Formula  Symmetry  Case  Functional  Remark  Result  lab value
Al5GaN6  #157  (10-10)-oriented surface, 14.1-Å-thick slab  HSE06  -  electron affinity (EA) 2.41 eV  -
AgInS2  Fdd2  neutral S vacancy, under -1% of biaxial strain in the (110) plane, 32-atom cell  PBEsol  -  mean radial displacement of the defect's first coordination shell (positive outward) -0.612 Å; largest atomic shift in the host crystal 0.895 Å  -
Ga2AlAsSb2  Cmc21  -  PBEsol  -  unit cell dimension a 4.220 Å; b-axis lattice constant 21.91 Å; c-axis lattice parameter 6.940 Å  -
Bi2Te3  R-3m  -  vdW-DF-cx  doubtful: the gap is so narrow that the bands may be inverted  hole conductivity effective mass (directional harmonic mean) 0.055 m_e  hole mass 0.21 m_e (300 K)
Ga5Al3N8  #156  substitutional germanium on the gallium site (site 2 of 5), sublattice concentration 1/15  r²SCAN+D3(BJ)-ATM  doubtful  ΔE_sub 2.90 eV  -
SrCu2Sb2  #129  substitutional cadmium on the antimony site (5-fold site), 12.5% Cd-doped  r2SCAN  -  DOS within ~0.4 eV of E_F 0.272 states/eV per atom  -
Ti2CN  #166  neutral nitrogen antisite on the carbon site, relative to the pure elements, supercell of 28 atoms  PET-OMAD-S (machine-learned potential)  -  formation enthalpy -2.01 eV  -
cubic CaTiO3  -  -  optB88-vdW  -  v_L (polycrystal) 9.196 km s⁻¹; v_t (polycrystal) 5.287 km s⁻¹; elastic Debye temperature θ_D 772.4 K  CaTiO3 (Pnma): Debye temperature 750 K; CaTiO3 (orthorhombic, Pnma): longitudinal speed of sound 8.84 km/s (polycrystal); CaTiO3 (perovskite, Pnma): transverse speed of sound 5.07 km/s (isotropic aggregate)
GeSi3C3Sn  P3m1  neutral Ge vacancy, 32-atom cell, from the pure elements  PET-OMAD-S (machine-learned potential)  -  formation enthalpy -0.77 eV  -
Mg3Zn2O5  #139  (110)-oriented surface, 8.6-Å-thick slab  r2SCAN  -  IP 5.23 eV  -
GaAs  -  (110)-cut slab, ca. 8 Å thick  revPBE  -  calculated lowest direct bandgap 1.231 eV  -
L11 PtCu  -  (10-10)-oriented surface, 3.9-Å-thick slab  PBE  -  DOS within ~0.2 eV of E_F 0.878 states/eV per atom  -